Computed values

Calculations on an O vacancy adjacent to a F dopant on an O site in monoclinic HfO₂ [P2₁/c] (O sites: CN = 3 to Hf, d_avg = 2.08 Å, and CN = 3 to Hf, d_avg = 2.08 Å, M = 0 μB (q = +3), 1 μB (q = +2)) with r²SCAN (remark: the pair isn't bound at some charges; from an extrapolated curve; such barriers missed their lab check, and real ones can be far lower) yield a classical capture barrier from the configuration-coordinate curves (electron capture at charge +3) of 0.10 eV.